DFT results

1. AlSn2NbO6 (0001) [#146]: r2SCAN surface energy σ 0.03 J m-2
2. Sr2LuCu4O8 [#65]: r2SCAN heat of formation -1.90 eV/atom
3. Ca4Mg5Rh2O4 [#139]: r2SCAN+rVV10 magnetization M 0.00 μ_B/atom
4. KCa5Sb3 [#129]: r2SCAN+rVV10 calculated density 3.36 g/cm^3, formation energy ΔEcp relative to the most competing phases 96 meV atom⁻¹, atomization energy per atom 3.23 eV/atom
5. Cs3RbPtTe [Pmn21]: r2SCAN clamped-ion permittivity ε∞ computed with the r2SCAN functional 4.60
6. Mg3VS4 [P-3m1]: HSE06 calculated minimum direct band gap 2.80 eV
7. Mg7TeI12 [#148]: HSE06 calculated band-gap energy 3.40 eV
8. Co2Mn4O11 [#2]: r2SCAN+U highest magnetic moment on any atom 2.54 μ_B, μ_0M_s 0.00 T, lowest energy among non-FM spin configurations, referenced to FM -22 meV per magnetic atom
9. CuMg31Ti7NbN32 [#1]: r2SCANh calculated band-gap energy 1.63 eV
10. Cs2TeBrClF4 [C2/c]: r2SCAN heat of formation -2.24 eV/atom
11. NiFeTi3Mo17S39 [P1]: r2SCAN bulk modulus K 54 GPa
12. MoSn15Ge16Si31N (010) [#1]: r2SCAN surface energy σ 1.01 J m-2
13. GaB4As5 [#82], Be incorporated on the B sublattice (BeB): the study of a defect (r2SCAN+rVV10, against HSE06's band edges) defect formation energy E_f (EF at midgap, most favorable chemical potentials) -0.07 eV
14. langbeinite-type Rb2Mg2W3O12: r2SCAN magnetization M 0.00 μ_B/atom
15. ScMn6Sn6 [P6/mmm]: r2SCAN calculated density 7.41 g/cm^3, formation energy ΔEcp relative to the most competing phases 3 meV atom⁻¹, electronic DOS g(EF) 0.55 per eV per atom
16. famatinite Cu3SbS4 (102) [#121]: r2SCAN (remark: on (102), next to Cu and S) dissociative adsorption barrier of gas-phase H2 (r2SCAN) 0.93 eV, r2SCAN transition-state energy for H2 dissociation 0.93 eV
17. CaNdNiTaO6 [#2]: r2SCAN+U volume per atom 12.1 Å3/atom
18. PbSn9O20 (301) [#10]: band alignment in G0W0 (on r2SCAN's bands) G0W0 ionization potential of the most stable surface 9.43 eV, G0W0 electron affinity 6.57 eV
19. Fe6GaGe [#225]: r2SCAN volume per atom 12.1 Å3/atom
20. FrRbS (11-20) [#189]: HSE06, as a correction to r2SCAN+rVV10 HSE06-calculated ionization energy (IE) 2.54 eV, HSE06 electron affinity of the most stable surface 0.03 eV
21. La2GeTe [#166]: r2SCAN volume per atom 33.0 Å3/atom
22. Th3SbN3 [#12]: r2SCAN calculated density 9.41 g/cm^3, formation energy ΔEcp relative to the most competing phases -74 meV atom⁻¹, atomization energy per atom 6.78 eV/atom
23. Ce3O [#182]: r2SCAN volume per atom 25.0 Å3/atom
24. SrRu2As2 [#139]: HSE06 volume per atom 19.4 Å3/atom
25. NaSr4Cu2Si2Cl3 [#166]: r2SCAN+rVV10 shear modulus of elasticity 26 GPa, Young modulus 63 GPa
26. BaCaLa6Sc4Mg4Ge8H6 [P4mm]: r2SCAN magnetization M 0.00 μ_B/atom
27. NiRhSb2 [#58]: r2SCAN magnetization M 0.00 μ_B/atom
28. Be2ZnP6 [#2]: the study of doping limits (r2SCAN, against HSE06's band edges) p-type pinning level E_pin − E_VBM -0.50 eV, upper limit of the Fermi level under n-type doping, measured down from the CBM -0.65 eV
29. LiHf6Zr10O29N [P1]: r2SCAN heat of formation -3.50 eV/atom
30. Na6SeS5 [P31m]: HSE06 calculated band-gap energy 1.65 eV
31. MgRh2In [#225]: r2SCAN volume per atom 15.6 Å3/atom
32. CaTi(BO3)2 [#148]: HSE06 calculated minimum direct band gap 4.91 eV